Computed values

| Formula | Symmetry | System | Method | Remark | Result |
|---|---|---|---|---|---|
| PZT 50/50 (Pb2ZrTiO6) | R3m | iridium incorporated on the titanium sublattice | r²SCAN with HSE06 band edges | spin-orbit coupling matters here, and is left out; less sure for a partly filled d or f shell; the host's gap is unsure | transition level (−/5−) above E_v 3.14 eV; transition level (−/5−) below E_c 0.74 eV |
| wurtzite zinc oxide | - | complex of a zinc-site vacancy and a hydrogen interstitial defect, net spin moment: 1 μB for charge 0, 0 μB for charge -1 | DD-r²SCAN | - | acceptor level (0/−) above E_v 1.17 eV; acceptor level (0/−) below E_c 2.18 eV |
| ordered In0.5Al0.5P | P-4m2 | iridium incorporated on the indium sublattice | r²SCAN with HSE06 band edges | spin-orbit coupling matters here, and is left out; less sure for a partly filled d or f shell | donor level (+/0) above E_v 0.83 eV; donor level (+/0) below E_c 1.44 eV; acceptor level (0/−) above E_v 1.38 eV; acceptor level (0/−) below E_c 0.88 eV |
| zincblende zinc sulfide | - | zinc-site vacancy, net spin moment: 0 μB for charge 0, 1 μB for charge -1 | r²SCAN | the spin is unsure; one charge is never the lowest (negative U); less sure for a partly filled level; this method missed its lab check | acceptor level (0/−) above E_v 0.15 eV; acceptor level (0/−) below E_c 2.56 eV |
| ordered Ga0.5Al0.5Sb | P-4m2 | iron incorporated on the gallium sublattice, ordered phase of the alloy | r²SCAN+rVV10 with HSE06 band edges | spin-orbit coupling matters here, and is left out; less sure for a partly filled d or f shell; this method missed its lab check | acceptor level (0/−) above E_v 0.52 eV; acceptor level (0/−) below E_c 0.57 eV |
| 4H-SiC | P63mc | S on C's site next to a vacancy of C, on the hexagonal site of C and the quasi-cubic site of C, net spin 1 μB at charge +3 and 0 μB at charge +2 | HSE06 | the pair isn't bound at some charges | triple donor level (3+/2+) above E_v 0.58 eV; triple donor level (3+/2+) below E_c 2.56 eV |
| cubic scandium oxide | - | scandium-site vacancy, Sc site, CN = 6 (O), d_avg = 2.12 Å, M = 1 μB (q = 0), 0 μB (q = -1) | HISS | one charge is never the lowest (negative U); this method missed its lab check | acceptor level (0/−) above E_v 2.52 eV; acceptor level (0/−) below E_c 4.14 eV |
| rhombohedral lanthanum aluminate | R-3c | tungsten incorporated on the aluminum sublattice | r²SCAN with HSE06 band edges | spin-orbit coupling matters here, and is left out; less sure for a partly filled d or f shell; r2SCAN misplaces the host's 4f levels; the host's gap may be too narrow | triple donor level (3+/2+) above E_v 3.01 eV; triple donor level (3+/2+) below E_c 2.31 eV; double donor level (2+/+) above E_v 3.48 eV; double donor level (2+/+) below E_c 1.83 eV; donor level (+/0) above E_v 3.97 eV; donor level (+/0) below E_c 1.35 eV |